Computed values

Hf diffusion along the coincidence interface of Ir(111) with Ti-terminated TiN(111), matched at 16:13 surface cells, rotated by 13.9°, TiN strained by 0.8% and 0.8%
functional: RPBE
remark: the same calculation in r2SCAN missed its lab check; an idealized interface; metastable, as the host can rebuild around the defect
Hf_Ir–V_Ir pair migration barrier along [-101]: 2.50 eV
Hf_Ir–V_Ir pair migration barrier along [1-21]: 2.50 eV